First-principles data

Task: estimate the r2SCAN+rVV10 result for ZrSi2-type HfGe2(021)/cubic TaN(100).
Answer: work of separation per unit area 1.73 J m-2, closest atomic contact across the interface 2.13 angstrom and work function difference (HfGe2 minus TaN) 1.65 eV

Q: What does r2SCAN+rVV10 give for cubic Ar(111)/hexagonal MoSe2(0001)?
A: The work of separation per unit area is 0.136 J m-2, the closest atomic contact across the interface is 3.76 angstrom and the dipole potential step across the interface is -0.0934 eV.

Q: What does r2SCAN+rVV10 give for Pnma HfSi(110) on I41/amd BaCu2O2(001), fit 2?
A: The closest atomic contact across the interface is 1.76 angstrom and the dipole potential step across the interface is 2.24 eV.

Task: estimate the r2SCAN+rVV10 with HSE06 band edges result for a monoclinic LuTaO4(11-1)/anti-Ruddlesden–Popper Ca4Bi2O(001) heterostructure.
Answer: VBM of LuTaO4 relative to Ca4Bi2O -5.05 eV and CBM of LuTaO4 relative to Ca4Bi2O -0.261 eV

Task: estimate the r2SCAN+rVV10 result for I41/amd Sn(110) on I-42d SiO2(100).
Answer: closest atomic contact across the interface 2.07 angstrom

Q: What does r2SCAN+rVV10 give for monoclinic Nb2Se3(10-1)/hexagonal Mg(10-10)?
A: The work of separation per unit area is 0.816 J m-2, the closest atomic contact across the interface is 2.54 angstrom and the work function difference (Nb2Se3 minus Mg) is 1.18 eV.

Q: What does r2SCAN+rVV10 give for WSTe on MoS2?
A: The interlayer binding energy is 18.5 meV/Å^2, the d_interlayer is 3.67 angstrom and the interlayer dipole step is -0.160 eV.

Task: estimate the r2SCAN+rVV10 result for Cmcm CrB(010) on F-43m AlSb(100) (remark: this method failed a lab check: work of separation).
Answer: work of separation per unit area 2.97 J m-2